Calculated properties

Ru substituting for Cu at the Σ5 (310)[001] symmetric tilt grain boundary in fcc Cu, one Ru atom per 0.20 nm² of boundary, pulled along its normal at 0 K with the lateral lattice held, 40-site bicrystal 3.6 Å across at its narrowest with boundaries 12 Å apart, strain counted from the clean bicrystal's length | r2SCAN (remark: not fully relaxed) | centre-to-nearest-nucleus radius of the biggest void at 24% elongation 2.9 Å | maximum interatomic lateral slip at 24% strain 2.9 Å
the Σ13 (431)[-111] symmetric tilt grain boundary in bcc Mo, pulled along its normal at 0 K with the lateral lattice held, 40-site bicrystal 2.7 Å across at its narrowest with boundaries 13 Å apart, 450 eV cutoff, strain counted from the clean bicrystal's length | r2SCAN (remark: not fully relaxed) | centre-to-nearest-nucleus radius of the biggest void at 15% elongation 2.6 Å | maximum interatomic lateral slip at 15% strain 0.2 Å